DFT results

rVV10 predicts that PbSn3SeS3 (#221) (remark: doubtful: it includes the strain energy of another functional's geometry) has an energy relative to the ordered P4/mmm structure of -6.571 meV atom⁻¹.
PBEsol gives NbZrN2 (#166) (remark: doubtful) an energy relative to the ordered P4/mmm structure of -25.74 meV atom⁻¹.
rev-vdW-DF2 predicts that Ni3CoSi8 (#74) (remark: doubtful: it includes the strain energy of another functional's geometry) has an energy relative to the ordered P4/mmm structure of -2.076 meV atom⁻¹.
PBE+D3 gives Zn2CdMgO4 (#44) (remark: doubtful: the cells may differ in a second way, such as a distortion that only some of them made, so their differences needn't come from the stated change) an energy relative to the ordered P4/mmm structure of -1.446 meV atom⁻¹.
SevenNet-0 (machine-learned potential) gives AlScN2 (#227) an energy relative to the ordered P4/mmm structure of -81.11 meV atom⁻¹.
rigid-ion Morse (force field) predicts that ZnMg3O4 (#139) has an energy relative to the ordered P4/mmm structure of -0.018 meV atom⁻¹.
r2SCAN predicts that Sn3GeSe4 (#139) (remark: doubtful: the cells may differ in a second way, such as a distortion that only some of them made, so their differences needn't come from the stated change) has an energy relative to the ordered P4/mmm structure of -1.234 meV atom⁻¹.
PET-OMat-S (machine-learned potential) predicts that NiRuHf2 (#139) has an energy relative to the ordered P4/mmm structure of 22.22 meV atom⁻¹.
MACE-MPA-0 (machine-learned potential) predicts that PbSnS2 (#74) has an energy relative to the ordered P4/mmm structure of -0.267 meV atom⁻¹.
PET-OMat-S (machine-learned potential) gives YScN2 (R-3m) an energy relative to the ordered P4/mmm structure of -30.81 meV atom⁻¹.
PBE predicts that CsSnI2Br (P4/mmm) (Pmmm order) (remark: doubtful: it includes the strain energy of another functional's geometry) has an energy relative to the ordered P4/mmm structure of -0.082 meV atom⁻¹.
PBE predicts that InAl (#166) (remark: doubtful) has an energy relative to the ordered P4/mmm structure of 5.893 meV atom⁻¹.